When rhombohedral ZnMnSc₆N₂ [R32] is calculated with HSE (remark: doubtful: it includes the strain energy of another functional's geometry), the formation energy is -0.9 eV per atom.
When Ba6SbAsCl2Br4 [I4/mmm] is calculated with DFT-LDA, the formation energy is -2.2 eV per atom.
We ran GGA-PBEsol on tetragonal NiSe [P4₂/mnm] and found that its formation energy is -0.3 eV per atom. As measured, NiSe (phase not stated) has a formation enthalpy of -74.893 kJ/mol.
We ran r2SCAN+D3(BJ) on rhombohedral B₃N₂As [R32] and found that its formation energy is -0.6 eV per atom.
We ran SevenNet-0 (machine-learned potential) on tetragonal AgZr₂Hf [P4/mmm] (remark: doubtful: it relaxed to a cell whose proportions differ from the given one's by over 8%) and found that its formation energy is -0.1 eV per atom.
When tetragonal AlFe₂W [P4/mmm] is calculated with optB86b-vdW (remark: doubtful: it includes the strain energy of another functional's geometry), the formation energy is -0.2 eV per atom.
We ran GGA-PBEsol on tetragonal NiK₂Cl₄ [I4/mmm] (remark: doubtful) and found that its formation energy is -1.4 eV per atom.
When orthorhombic NbRb₃S₂Te₂ [Fmm2] is calculated with PET-OMat-S (machine-learned potential), the formation energy is -1.0 eV per atom.
When monoclinic GaAlIn₃P₅ [Pm] is calculated with SOGGA, the formation energy is -0.2 eV per atom.
When tetragonal Ga₄ZnMn₅ [P4/mmm] is calculated with GGA-PBEsol, the formation energy is -0.1 eV per atom.
When tetragonal Ni₄PdFe₄Mn [P4mm] is calculated with optB88-vdW (remark: doubtful: it includes the strain energy of another functional's geometry), the formation energy is 0.0 eV per atom.
When tetragonal AlGaSrSe₄ [P4/nbm] is calculated with BEEF-vdW (remark: doubtful: it includes the strain energy of another functional's geometry), the formation energy is -1.2 eV per atom.